Simulation summary

Formula & Symmetry & Case & experiment & Theory & Remark & Result \\
\hline
MgCu2-type CaAl2 & - & neutral Al-on-Ca antisite defect, supercell size: 24 atoms, chemical potential limit: Al-rich & - & rSCAN & doubtful: it includes the strain energy of another functional's geometry & defect formation energy 0.79 eV \\
orthorhombic SrRuO3 (SRO) & Cmcm & neutral Sr vacancy, relative to the pure elements, supercell of 30 atoms & - & GGA-PBE & - & defect formation energy 4.98 eV \\
CsRbI2 & R-3m & - & - & GGA-PBE & - & calculated largest energy gap near the Fermi level 3.818 eV; calculated E_LUMO − E_HOMO 3.818 eV \\
rhombohedral MgNiO2 & R-3m & - & - & PBE+U & - & largest local magnetic moment (spin contribution) 1.719 Bohr magnetons \\
orthorhombic Ru2NiAl3 & Cmmm & - & - & GGA-PBEsol & doubtful & density of states within about 0.2 eV of the Fermi energy 0.256 states/eV per atom \\
trigonal HfZrSe4 & P-3m1 & neutral Hf vacancy, 24 atoms per supercell & - & LDA & - & calculated E_LUMO − E_HOMO 0.000 eV \\
Au (gold) & - & thin (001)-oriented layer, ca. 10 Å thick, outermost gold exchanged for iron & - & GGA-PBE & - & WF 4.20 eV \\
CdZnTe2 & P-4m2 & - & - & HSE06@PBE & - & calculated largest energy gap near the Fermi level 1.681 eV; calculated E_LUMO − E_HOMO 1.681 eV \\
Mo6InAs & Pm-3 & neutral H interstitial, 32-atom cell & - & GGA-PBE & - & largest host-atom relaxation distance 0.104 angstrom \\
orthorhombic SiSe2 & Ibam & neutral Se-on-Si antisite, 36-atom cell & undoped SiSe2 (phase not stated): band gap 2.4 eV & PBE+D4 & - & calculated largest energy gap near the Fermi level 1.274 eV; calculated E_LUMO − E_HOMO 1.274 eV \\
TaMoC2 & P-6m2 & (11-20) surface, 7.4 Å film & - & GGA-PBEsol & - & density of states within about 0.2 eV of the Fermi energy 0.612 states/eV per atom \\
hexagonal BaVSe3 & P6_3/mmc & - & - & PW91 & doubtful: it includes the strain energy of another functional's geometry & formation energy -1.22 eV/atom \\
trigonal Cd2SSe & P3m1 & (11-20) facet, 10.5 Å slab & - & GGA-PBEsol & - & specific surface energy 0.33 J/m² \\
orthorhombic GeSiO4 & Cmmm & neutral O vacancy (next to 1 Ge and 2 Si), +2% biaxial strain in the (001) plane ({001} in the parent tetragonal cell), 24-atom supercell, referenced to the pure elements & - & GGA-PBEsol & - & defect formation energy 4.74 eV \\
TiSb2 & I4/mcm & neutral Sb vacancy, 24-atom cell, Ti-rich & - & SevenNet-0 (machine-learned potential) & - & defect formation energy 0.54 eV \\
orthorhombic BaPbZr2O6 & Amm2 & neutral O vacancy (6-fold site), relative to the pure elements, supercell of 30 atoms & - & GGA-PBEsol & - & defect formation energy 6.33 eV \\